Within DFT-PBE, orthorhombic Hf2ZrSiO8 [#38] (remark: doubtful) is found to have a hole mass (harmonic mean over directions) of 4.427 m_e.
natroxalate (NaCO2) ([010] axis strained uniaxially by -0.5%) was studied in WC (remark: doubtful), where its hole mass (harmonic mean over directions) equals 5.629 m_e.
orthorhombic PbSnNF [#38] was studied in rev-vdW-DF2, where its hole mass (harmonic mean over directions) equals 0.716 m_e.
Within DFT (r2SCAN), litharge (PbO) is found to have a hole mass (harmonic mean over directions) of 2.710 m_e.
Within TPSS, Ba2LaTaO6 [C2/m] (remark: doubtful) is found to have a hole mass (harmonic mean over directions) of 1.545 m_e.
Within DFT-PBEsol, monoclinic Hf2Zr3O10 (hafnium zirconium oxide) [#12] (+4.5% shear, axes [001] and [010]) (remark: doubtful) is found to have a hole mass (harmonic mean over directions) of 0.702 m_e.
Within DFT-PBE, InAl5P6 [Cm] (-1% uniaxial strain along [010]) is found to have a hole mass (harmonic mean over directions) of 0.408 m_e.
ScAl3O6 [Cm] was studied in DFT (r2SCAN), where its hole mass (harmonic mean over directions) equals 2.230 m_e.
Within DFT-PBEsol, GaAlBN3 [P3m1] is found to have a hole mass (harmonic mean over directions) of 0.646 m_e.
Within DFT-PBE, trigonal InScN2 (indium scandium nitride) [#156] (remark: doubtful) is found to have a hole mass (harmonic mean over directions) of 0.583 m_e.
Within rev-vdW-DF2, SrSnO2 [P21/m] is found to have a hole mass (harmonic mean over directions) of 3.147 m_e.
Within DFT (r2SCAN), tetragonal ZrO2 (zirconium oxide) [#137] (remark: doubtful) is found to have a hole mass (harmonic mean over directions) of 1.509 m_e.